MACE-MPA-0 (machine-learned potential) predicts that La2RuAlO6 (space group P4/mmm) has a lowest optical phonon at the zone centre (negative if imaginary) of 18.21 cm⁻¹.
RPBE predicts that Mg2Hg3Se5 (space group Imm2) has a lowest optical phonon at the zone centre (negative if imaginary) of 19.75 cm⁻¹.
GFN1-xTB (tight binding) predicts that GeSi3C3Sn (space group P3m1) has a lowest optical phonon at the zone centre (negative if imaginary) of 32.36 cm⁻¹.
LDA predicts that ordered Ge0.75Si0.25 (space group P3m1) has a lowest optical phonon at the zone centre (negative if imaginary) of 61.02 cm⁻¹.
Tersoff (force field) predicts that SiO2 (space group P6322) (+2.4% biaxial strain in the (0001) plane, other dimensions held) has a lowest optical phonon at the zone centre (negative if imaginary) of -168.9 cm⁻¹.
MACE-MPA-0 (machine-learned potential) predicts that Hf3Si3N8 (space group C2) has a lowest optical phonon at the zone centre (negative if imaginary) of 79.65 cm⁻¹.
rSCAN gives fluorite-type magnesium fluoride (-3% uniaxial strain along [110], other dimensions held) a lowest optical phonon at the zone centre (negative if imaginary) of 267.8 cm⁻¹.
GFN1-xTB (tight binding) predicts that InGaPAs (space group R3m) has a lowest optical phonon at the zone centre (negative if imaginary) of 37.57 cm⁻¹.